DFT results

Within r²SCAN, the (201) facet of LaPd2Al2 [No. 129] is found to have a work function of 3.6 eV.